Simulation summary

Crystal	Case	Theory	Remark	Result
the aqueous cleavage of the B-O bond of B(OH)2-OSi(OH)3 (a cluster model of borosilicate glass) by OH⁻	6 further explicit waters, etchant at 1 mol/L, associative path	ωB97M-V/C-PCM//B3LYP-D4	this method missed its lab check	Gibbs free energy of association of the separated reactants into the reactant complex at 25 °C -33.3 kJ mol⁻¹; Gibbs energy of activation Δ‡G for TS1 measured from the isolated reactants (formation of the B-O bond, 25 °C) 2.6 kJ mol⁻¹; ΔG(INT1, adduct) at 25 °C relative to separated reactants 3.3 kJ mol⁻¹; TS2 free energy vs. free reactants (2 H transfers, 25 °C) 9.3 kJ mol⁻¹; G(INT2, adduct) − G(separated reactants) at 25 °C -38.8 kJ mol⁻¹; free energy of the third transition state (B-O bond breaking) with respect to the isolated reactants at 25 °C 4.3 kJ mol⁻¹
vacuum-separated ZrO2 (-111) slab containing 6 cation layers and constructed from the monoclinic structure (space group P21/c)	2 H2O adsorbed on each face and 2 La for Zr with 1 V_O, all per 44 Å² cell, dopants in the first cation plane at a face	LDA on r2SCAN+rVV10 geometries	not checked against measurements; includes a lasting rearrangement of the host	ΔE_sol(La) (hex. La2O3 in, monoclinic ZrO2 out) -0.312 eV per La
Al_Zn-doped Zn2SnO4 (P4122) at 6.25% site fraction, 1.5×10²¹ Al/cm³	neutral dopant in a periodic supercell, site coordinated by 6 O, undoped r2SCAN lattice parameters, site symmetry 2, without SOC	TASK on r2SCAN geometries	the same calculation in HSE06 missed its lab check	Burstein–Moss shift ΔE_BM (undoped host, rigid bands, same electron concentration) 1.284 eV; optical effective mass m*_opt from rigidly filling the undoped host's conduction band with as many electrons 0.487 m0; ħω_p (unscreened, undoped host in the RBA, equal electron density) 2.09 eV
rearranged form of amorphous SiO2 with OH, then modified (added HCl: 1.4 per nm²)	recoil ejection of H2O from the surface, kick along the outward normal to the group H2O as a whole, which has no covalent bonds to the surface and whose O lies 2.30 Å below the highest atom, 1.45 nm² cell at 0 K	RPBE on r2SCAN geometries	not checked against measurements; a learned potential made the glass	energy required to fully detach neutral H2O without re-optimisation of either fragment 0.49 eV
a-In-Zn-O (cation ratio In:Zn = 2:1)	In atom (bonded to 4 O at 2.05 to 2.08 Å), defect-free, melt-quenched sample 7	DFT (r2SCAN)	such values missed their lab check, which had only other elements; a learned potential made the glass	¹¹⁵In quadrupolar coupling constant C_Q 171 MHz; EFG asymmetry parameter η 0.86
a-InGaZnO4 (6.9 OH/nm²)	band of the Ga-O stretch of O bonded to Ga and W (one mode per cell) at the reacting site before the step O-WF5* + H2O → O-WF4(OH)* + HF (earlier: WF6 binds at O-H and loses F as HF), 1.2 nm² per periodic cell	r2SCAN+rVV10	one small patch, and a learned potential made the glass	mean bond length ⟨r⟩ of the stretching bonds 1.900 Å; longitudinal Cartesian force constant between the bonded atoms 7.2 eV/Å²
gallium nitride (GaN)	Fe-Be pair (Fe_Ga–Be_Ga), global-minimum configuration found for each charge state	hybrid DFT (HSE06)	its two charges lie on unlike sites or axes; not checked against measurements	(0/-) defect level above the top of the valence band 0.66 eV; d(E_T − E_V)/dp, 0/-1 level -13 meV/GPa; d(E_C − E_T)/dp, 0/-1 level 51 meV/GPa
amorphous In-Ga-Zn-O (In:Ga:Zn = 1:1:4)	hydroxyl's O at interstitial H (charge +1)	HSE06 ΔSCF on r2SCAN geometries	a learned potential made the glass; most sites include a lasting rearrangement of the glass	1σ of the O 1s CLS (N = 23 sites) 0.50 eV